Computed values

Within HSE06, a Si dangling bond (backed by two Si and one O) near the interface of Hf0.5Zr0.5O2/SiO2 on Si(001) (0.6 Å into the Si from interface 1, the upper (001) face of Si against SiO2, total charge 0, reaction: Si• + H2 → Si-H + H) (remark: one path at one site in one model; this method missed its lab check) is found to have a reaction energy from isolated reactants to isolated products of 1.01 eV.
Within HSE06, a Si DB backed by three O atoms near the Si0.75Ge0.25(001)/SiO2 interface, Si0.75Ge0.25 strained to Si (3.6 Å into the amorphous SiO2 from interface 2, total charge 0, reaction: Si• + HCl → Si-Cl + H) (remark: one path at one site in one model; an end point may not be fully relaxed; not checked against measurements) is found to have a reaction energy from isolated reactants to isolated products of -0.37 eV.
a C dangling bond (three Si back bonds) near the interface of SiO2 with the polar faces of 4H-SiC (0.8 Å into the 4H-SiC from interface 2, the C face, (000-1), of 4H-SiC against SiO2, total charge 0, reaction: C• + H2 → C-H + H) was studied in HISS (remark: one path at one site in one model; the same calculation in HSE06 missed its lab check), where its reaction energy from isolated reactants to isolated products equals 0.15 eV.
Within r2SCAN, a Si dangling bond with three Si back-bonds in the near-interface region of Si(001) covered by SiO2 (0.7 Å into the Si from interface 2, total charge 0, reaction: Si• + H2 → Si-H + H) (remark: one path at one site in one model; an end point may not be fully relaxed; the same calculation in HSE06 missed its lab check) is found to have a reaction energy from isolated reactants to isolated products of 1.25 eV.